{"compound": "reaction Co(CH3C(O)CHC(CH2)O)(acac)2* → Co(acac)2* + CH3C(O)CHC(CH2)O* on Si-terminated CoSi2(111)", "system": "acac: acetylacetonate", "method": "optB88-vdW//rev-vdW-DF2", "remark": "this method puts whole depositions too far uphill", "reaction energy (each species adsorbed separately) [eV]": -0.56}
{"compound": "clean (110) facet of Mo", "system": "reaction Ti(NMe2)4 → C8H23N4Ti* + H* (by C-H scission; Ti(NMe2)4 = tetrakis(dimethylamido)titanium), 10 Pa gas pressure, 1.12 nm² cell", "method": "transition-state theory on rev-vdW-DF2//r²SCAN+rVV10", "remark": "this method missed its lab check on sticking probabilities", "log10 of the net rate per site in s⁻¹, ignoring competing reactions (150 °C)": 4.2, "log10 of the net rate per site in s⁻¹, ignoring competing reactions (250 °C)": 4.2, "log10 of the net rate per site in s⁻¹, ignoring competing reactions (350 °C)": 4.1, "log10 of the net rate per site in s⁻¹, ignoring competing reactions (450 °C)": 4.1}
{"compound": "P42/nmc-phase ZrO2 whose cation sites are 9.38% Co and whose O sites are 4.69% vacant, the vacancies compensating the dopant", "system": "σ = 0, single SQS configuration, Zr29Co3O61", "method": "r²SCAN+rVV10", "remark": "not checked against measurements", "Hill bulk modulus [GPa]": 193, "Hill shear modulus [GPa]": 73}
{"compound": "amorphous SiO2 with 4.1 OH/nm²", "system": "MoF6 adsorbed on a full inhibitor layer of butylphosphonic acid (bound by BuPO3H2 + OH* → PC4H10O3* + H2O; 3.4 per nm²), supercell area of 1.45 nm²", "method": "transition-state theory on r²SCAN+rVV10", "remark": "not checked against measurements; one patch of a glass that a learned potential made; the slab has a lower form; with estimated vibrations", "Arrhenius activation energy of molecular desorption (400 °C) [eV]": 0.79, "log10 of the prefactor of molecular desorption in s⁻¹ (400 °C)": 16.2, "log10 of the rate constant of molecular desorption in s⁻¹ (250 °C)": 8.5, "log10 of the rate constant of molecular desorption in s⁻¹ (400 °C)": 10.3, "log10 of the rate constant of molecular desorption in s⁻¹ (550 °C)": 11.3}
{"compound": "aqueous oxidation of the Ge-Ge bond of GeH3-GeH3 (a cluster model of germanium) by HO2⁻", "system": "one-step oxidation, [etchant] = 1 M, 3 extra explicit H2O", "method": "ωB97M-V/SMD//B3LYP-D4", "remark": "this method missed its lab check; the change with temperature is unreliable; probably too high, as this functional overestimates saddles with a long O-O bond; ωB97M-V's barriers for Ge and SiGe are far above those from measured etch rates", "Gibbs energy barrier at 80 °C (largest rise from the reactants or any minimum reached first) [kJ/mol]": 131.6, "log10 of the Eyring rate per bond in s⁻¹ (80 °C, 1 mol/L of etchant)": -6.6}
{"compound": "amorphous Al2O3 with 7.2 OH/nm²", "system": "reaction O-H* + WF6 → O-WF5* + HF, 10 Pa gas pressure, 1.11 nm² cell", "method": "transition-state theory on r²SCAN+rVV10", "remark": "this method missed its lab check on sticking probabilities; a higher saddle may lie on the way; one patch of a glass that a learned potential made; other bonds change too; the slab has a lower form", "log10 of the reverse rate constant in s⁻¹ (250 °C)": 8.7, "log10 of the reaction probability per collision (250 °C)": 0.0}
{"compound": "clean (0001) facet of Ru", "system": "reaction [C4H9S]* + Hf(NO3)4 → NO3* + [C4H9S]Hf(NO3)3 at a full inhibitor layer of butanethiol (bound by BuSH → C4H9S* + ½ H2; 5.7 per nm²), 10 Pa gas pressure, 1.57 nm² cell", "method": "transition-state theory on r²SCAN+rVV10", "remark": "not checked against measurements; from a constrained structure, not a true saddle; the adsorbed precursor is ionized, so this holds only at about one per cell; the final products' energy is unknown; with estimated vibrations", "log10 of the net rate per site in s⁻¹, ignoring competing reactions (150 °C)": -39.9, "log10 of the net rate per site in s⁻¹, ignoring competing reactions (250 °C)": -32.7, "log10 of the net rate per site in s⁻¹, ignoring competing reactions (350 °C)": -27.7}
{"compound": "gaseous TaFCl3", "system": "name: trichlorofluorotantalum", "method": "B2GP-PLYP-D3(BJ)//ωB97X-D3(BJ)", "remark": "not checked against measurements", "vertical ionization energy [eV]": 7.76, "adiabatic ionization energy [eV]": 7.14, "vertical electron affinity [eV]": 1.13, "adiabatic electron affinity [eV]": 1.85, "anion vertical detachment energy [eV]": 2.74}
{"compound": "Rh2SrP2", "space_group": "I4/mmm, No. 139", "system": "cell and coordinates from the r²SCAN meta-GGA", "method": "r²SCAN + spin-orbit coupling + Boltzmann transport with a constant mean free path", "remark": "not checked against measurements", "transverse orbital magnetoresistance Δρ/ρ (averaged over three axes, with field times mean free path at 100 T nm) [%]": 0.73, "transverse orbital magnetoresistance Δρ/ρ (averaged over three axes, with field times mean free path at 1000 T nm) [%]": 32, "longitudinal orbital magnetoresistance Δρ/ρ (averaged over three axes, with field times mean free path at 100 T nm) [%]": 0.23, "longitudinal orbital magnetoresistance Δρ/ρ (averaged over three axes, with field times mean free path at 1000 T nm) [%]": 8.4}
{"compound": "Pca2₁ HfO2 with 3.12% Te on the cation sites", "system": "σ = 0, one Hf31TeO64 SQS supercell, coherent polarization reversal with polar/spacer layer exchange", "method": "HSE06 on r²SCAN+rVV10 geometries", "theoretical band gap (at the transition state) [eV]": 5.1}
{"compound": "amorphous In-Ga-Zn oxide (In:Ga:Zn = 3:1:1)", "system": "Ga atom (bonded to 5 O; 3.78 Å from the defect) at an O vacancy holding one H (charge -1; as H on metal; the missing O was bonded to 3 In; nearest metals In at 1.8 Å, In at 2.0 Å, In at 2.5 Å, Zn at 2.6 Å and In at 3.6 Å)", "method": "r2SCAN meta-GGA", "remark": "such values missed their lab check; a learned potential made the glass; metals trap two of the electrons, and in HSE06 such forms are almost never as stable as charge +1", "quadrupole coupling C_Q of ⁷¹Ga [MHz]": 14.9, "field-gradient asymmetry η": 0.20}
{"compound": "first transition state in the aqueous cleavage of the Si-O bond of Si(OSiH3)F2-OSiH3 (a cluster model of SiO2) by water (helped by acetic acid)", "system": "3 further explicit waters, etchant at 1 mol/L, associative path; at this point: Si-O forms", "method": "B3LYP-D4/C-PCM", "Si-O distance (bond to the leaving group) [Å]": 1.602, "magnitude of the imaginary frequency [cm-1]": 168, "Si-O distance (forming bond) [Å]": 2.315, "angle between the forming bond and the bond to the leaving group [degrees]": 84}